DFT (r2SCAN) predicts that HgZn<sub>3</sub>S<sub>4</sub> (Pmn2<sub>1</sub>) has an electronic contribution to the dielectric constant of 6.01, an ε<sub>0</sub> − ε<sub>∞</sub> of 4.38, a refr. index of 2.45, a linear birefringence of 0.041, a below-bandgap Fresnel reflectance of 0.177 and an electronic polarizability volume of 25.1 Å³ per formula unit.
DFT (r2SCAN) predicts that BaLaZnNbO6 (P1) (remark: signs depend on the cell's orientation) has a piezoelectric strain constant d31 of 4.2 pC/N, a piezoelectric strain constant d32 of -3.8 pC/N, a piezoelectric strain constant d33 of -6.7 pC/N, a piezoelectric strain constant d34 of 15.0 pC/N, a piezoelectric strain constant d35 of 2.5 pC/N and a piezoelectric strain constant d36 of 2.4 pC/N.
hybrid DFT (HSE06) predicts that CrHfTiO<sub>6</sub> (P4<sub>2</sub>nm) has an electronic contribution to the dielectric constant of 6.21, a refr. index of 2.49, a linear birefringence of 0.017, a below-bandgap Fresnel reflectance of 0.183 and an electronic polarizability volume of 14.7 Å³ per formula unit.
HSE06 with spin–orbit coupling gives p-type transport in GaAlF<sub>6</sub> (R-3) (remark: The holes are so heavy that they may hop rather than move in bands, which the calculation assumes) a Seebeck coefficient at 300 K and a carrier concentration of 1e+18 cm⁻³ of 835 uV/K, a Seebeck coefficient at 300 K and a carrier concentration of 1e+19 cm⁻³ of 636 uV/K, a Seebeck coefficient at 300 K and a carrier concentration of 1e+20 cm⁻³ of 439 uV/K and a Seebeck coefficient at 300 K and a carrier concentration of 1e+21 cm⁻³ of 246 uV/K.
hybrid DFT (HSE06) predicts that MgAgAs-type TmAuSn has an intrinsic charge-carrier density (n<sub>i</sub>, 300 K) of 8.4e+17 cm⁻³, an intrinsic charge-carrier density (n<sub>i</sub>, 600 K) of 1.3e+19 cm⁻³ and an intrinsic charge-carrier density (n<sub>i</sub>, 900 K) of 4.1e+19 cm⁻³.
r2SCAN with spin–orbit coupling predicts that Ba<sub>9</sub>Ge<sub>4</sub>O (I4/m) (remark: The undoped crystal's own electrons and holes change the coefficient by 10 μV/K or more up to 10¹⁸ per cm³ at 300 K, up to 10²⁰ at 600 K and up to 10²⁰ at 900 K, and the second set's often at heavier doping and lower temperature too. Those values, of which some even have their sign reversed, hang on the gap, and on giving electrons and holes the same relaxation time. r2SCAN usually makes a gap too narrow. HSE06 gives these bands a gap of 0.39 eV) has an undoped thermopower S at 300 K with relaxation time inversely proportional to the DOS of -510 uV/K, an undoped thermopower S at 600 K with relaxation time inversely proportional to the DOS of -273 uV/K and an undoped thermopower S at 900 K with relaxation time inversely proportional to the DOS of -193 uV/K.
r2SCAN+rVV10 gives C<sub>14</sub>H<sub>10</sub>HgN<sub>6</sub>S<sub>2</sub> (C2/c) (remark: without LO-TO splitting) an ω<sub>max</sub>(Γ) of 3221 cm-1.
DFT (r2SCAN) predicts that O 1s core electrons in SrZnO<sub>2</sub> (Pnma) (reference: IrO2, in space group 136) has a binding energy E<sub>B</sub> (E<sub>VBM</sub> = 0) of 528.24 eV, a core-level binding energy shift of -1.76 eV, an initial-state CLS of -3.25 eV and a screening contribution to the core-level shift of 1.49 eV.
HSE06 with spin–orbit coupling predicts that electron transport in SrCaSi (Pnma) has a Seebeck coefficient at 600 K and a carrier concentration of 1e+18 cm⁻³ of -457 uV/K, a Seebeck coefficient at 600 K and a carrier concentration of 1e+19 cm⁻³ of -264 uV/K, a Seebeck coefficient at 600 K and a carrier concentration of 1e+20 cm⁻³ of -115 uV/K and a Seebeck coefficient at 600 K and a carrier concentration of 1e+21 cm⁻³ of -73 uV/K.
r2SCAN with spin–orbit coupling gives electron transport in BaAl<sub>2</sub>O<sub>4</sub> (Ama2) a Seebeck coefficient at 300 K and a carrier concentration of 1e+18 cm⁻³ of -396 uV/K, a Seebeck coefficient at 300 K and a carrier concentration of 1e+19 cm⁻³ of -206 uV/K and a Seebeck coefficient at 300 K and a carrier concentration of 1e+20 cm⁻³ of -65 uV/K.
DFT (r2SCAN) gives TiMnIrSi (F-43m) (remark: signs depend on the cell's orientation) a piezoelectric strain constant d14 of -5.2 pC/N.
HSE06 with spin–orbit coupling gives holes in cubic Ba2BiTaO6 (Fm-3m) a (S²σ/τ)_max at T = 300 K of 9.6 ×10¹⁰ W/(m K² s), a (S²σ/τ)_max at T = 600 K of 27 ×10¹⁰ W/(m K² s) and a (S²σ/τ)_max at T = 900 K of 53 ×10¹⁰ W/(m K² s).